## Q³ α-cristobalite SiO2(101) surface (4.9 SiOH nm⁻²), loss peak (mostly the O-H stretch of OH bonded to Zr; the lower in wavenumber of 2 such) in the infrared difference spectrum (after less before, reacting groups only, field normal to the surface, 20 cm-1 line width) of the step Zr-O-H* + HfCl4 → Zr-O-HfCl3* + HCl (earlier: ZrCl4 binds at O-H and loses Cl as HCl, then H2O replaces the grafted group's Cl with OH, releasing HCl (three times)), 1.6 nm² per periodic cell
r2SCAN+rVV10 results
remark: such values missed their lab check in r2SCAN+rVV10; the product may have lower forms
harmonic wavenumber: 3800 cm-1